DFT results

1. Sc2InN3 (Pmmm): PET-OMAD-S (machine-learned potential) compression modulus 192 GPa